DFT results

r2SCAN run on SnPb₂STe₂ in Cm finished: mean S–neighbor distance (6 nearest neighbors) = 3.111 Å